Task: estimate the r2SCAN+rVV10 result for the reaction H2O(g) → OH* + H* (dissociative adsorption) at the two atoms of the upper terrace's last dimer (bare Si and bare Si) on otherwise H-saturated Si(001)(2×1) containing rebonded SB steps (in-plane supercell area 4.73 nm²) (remark: this method missed its lab check on barriers).
Answer: ΔE‡ (from the adsorbed state) 0.16 eV, ETS relative to separated reactants -0.49 eV and reverse barrier 2.22 eV

Task: estimate the PBE0-D3(BJ) on r2SCAN+rVV10 geometries result for the reaction Si-O + H2O → Si-OH + H-O of one molecule with one Si-O bond in densified form of amorphous SiO₂ (averaged over 3 representative bonds) (remark: barely checked against measurements; the glass is a bond-switching model; probably about 0.2 eV too low, to judge by coupled cluster on molecules; at some sites the attacked bond doesn't fully break; includes the molecule's move from another atom, where it may react more easily).
Answer: activation barrier ΔE‡ referenced to the molecule's most stable precursor state at the bond 1.69 eV

Task: estimate the r2SCAN+rVV10 result for the reaction Hacac → C5H7O2* + H* (by C-H scission; Hacac = acetylacetone (enol)) on bare Ru(0001) (1.01 nm² cell) (remark: this method missed its lab check on barriers).
Answer: barrier height measured from the adsorbed state 0.03 eV and ETS relative to the separated reactants -2.13 eV

Task: estimate the HSE06-D3(BJ)//r2SCAN+rVV10 result for the reaction SiH4(g) → SiH3* + H* (dissociative adsorption) at the two atoms of one dimer (bare Si and bare Si) on clean Si(001)-2x1, one subsurface Ge just under the site (in-plane supercell area 2.36 nm²) (remark: r2SCAN+rVV10 missed its lab check on barriers).
Answer: ΔE‡ (from the adsorbed state) 0.26 eV, ETS relative to separated reactants -0.25 eV and reverse barrier 2.09 eV

Q: What does HSE06-D3(BJ)//r2SCAN+rVV10 give for the reaction NH3(g) → NH2* + H* (dissociative adsorption) at two neighbouring top atoms (bare C and bare C) on otherwise H-passivated 4H-SiC(000-1) (in-plane supercell area 0.98 nm²) (remark: r2SCAN+rVV10 missed its lab check on barriers; a spin crossing wasn't calculated)?
A: The ΔE‡ (from the adsorbed state) is 0.05 eV, the ETS relative to separated reactants is -1.16 eV and the reverse barrier is 1.96 eV.

Q: What does RPBE//r2SCAN+rVV10 give for the etch step *HfCl3 + HF(g) → *HfCl3-F + H (on 1 O) (HF splitting its H-F bond) on chlorinated monoclinic HfO2(-111), with 2.3 terminal Cl and 6.9 bridging Cl per nm² (1.31 nm² cell) (remark: not checked against measurements; includes the strain of a crowded layer)?
A: The barrier height measured from the adsorbed state is 1.43 eV, the transition state energy with respect to the separated reactants is 1.37 eV and the reverse barrier is 0.40 eV.

Task: estimate the ωB97M-V//r2SCAN+rVV10 result for the reaction O-H* + CoCp(CO)2 → O-Co(CO)2* + CpH (CoCp(CO)2 = dicarbonyl(cyclopentadienyl)cobalt) on amorphous Al2O3 with 7.2 OH per nm² (1.11 nm² cell) (remark: r2SCAN+rVV10 missed its lab check on barriers; includes a surface proton's move; one patch of a glass that a learned potential made; the slab has a lower form).
Answer: barrier height measured from the adsorbed state 1.78 eV

Q: What does r2SCAN+rVV10 give for the reaction Ru(dmbd)(CO)2* + H2 → Ru(dmbd)(CO)(H2)* + CO on β-Si3N4(0001) with 6.0 OH and 6.0 NH per nm², carrying the product of Ru(dmbd)(CO)3 → Ru(dmbd)(CO)2* + CO (in-plane cell area 1.50 nm²) (remark: not checked against measurements; the adsorbed and transition states count from slightly different forms of the surface; the reference surface relaxed to a lower form; the slab has a lower form)?
A: The barrier height measured from the adsorbed state is 1.65 eV.

Q: What does optB88-vdW//r2SCAN+rVV10 give for the reaction Ge-H* + PH3 → Ge-PH2* + H2 on Ge(100)-2×1:H, with a single H on every dimer atom (in-plane cell area 1.28 nm²) (remark: r2SCAN+rVV10 missed its lab check on barriers)?
A: The barrier height measured from the adsorbed state is 1.98 eV and the ETS relative to the separated reactants is 1.71 eV.

Task: estimate the rev-vdW-DF2//r2SCAN+rVV10 result for the etch step HF(g) → F (on 1 W) + H (on 1 O) (HF splitting its H-F bond, starting over W and O) on W(110), with half a layer of O in threefold hollows (2×1) (1.13 nm² slab cell) (remark: not checked against measurements).
Answer: barrier height measured from the adsorbed state 0.05 eV, transition state energy with respect to the separated reactants -0.26 eV, reverse barrier 0.37 eV and overall energy barrier (largest energy rise from any state to any later state) 0.05 eV

Q: What does r2SCAN+rVV10 give for the etch step HF(g) → F (on 1 Al) + H (on 1 Al and 2 Ni) (HF breaking its H-F bond) on clean (110) surface of NiAl (0.92 nm² slab cell) (remark: not checked against measurements)?
A: The barrier height measured from the adsorbed state is 0.10 eV, the transition state energy with respect to the separated reactants is -0.18 eV, the reverse barrier is 1.33 eV and the overall energy barrier (largest energy rise from any state to any later state) is 0.10 eV.

Task: estimate the RPBE//r2SCAN+rVV10 result for the reaction Hf(NEtMe)4 → Hf(NEtMe)3* + NEtMe* (Hf(NEtMe)4 = tetrakis(ethylmethylamido)hafnium) on bare Pt(111) (1.07 nm² cell) (remark: r2SCAN+rVV10 missed its lab check on barriers; crowded by its periodic images; its electronic state is in doubt; the saddle may be that of another motion).
Answer: barrier height measured from the adsorbed state 0.49 eV and ETS relative to the separated reactants 0.85 eV